Calculated properties

Q: What does r2SCAN+rVV10 give for the 4H-SiC(000-1) surface with every top C atom bearing one H, once 1.0 HF/nm² have been adsorbed (periodic surface cell, 0.98 nm² in area) (remark: a rebuilt layer, which a real surface needn't reach; on the hexagonally stacked one of this polytype's two terraces)?
A: The mean Bader charge before modification of surface Si bonded to 1 F of the added atoms is 2.91 e, the mean net atomic charge (Bader) after modification, surface Si with 1 added F neighbours is 3.01 e, the starting mean length of the surviving Si–C back bonds at surface Si to which 1 added F will be bonded is 1.873 angstrom and the mean d(Si–C) of intact back bonds, post-modification, surface Si with 1 added F is 1.881 angstrom.

Task: estimate the r2SCAN+rVV10 result for diamond(111), with one H on each top C atom, after adsorbing 13.7 H per nm² (0.88 nm² cell) (remark: a rebuilt layer, which a real surface needn't reach).
Answer: mean Bader charge before modification of surface C bonded to 1 H of the added atoms 0.01 e, mean net atomic charge (Bader) after modification, surface C with 1 added H neighbours 0.02 e, avg. C-C back bond length, surface before modification, intact bonds, surface C with 1 added H 1.539 angstrom and avg. C-C back bond length, modified surface, intact bonds, surface C with 1 added H 1.534 angstrom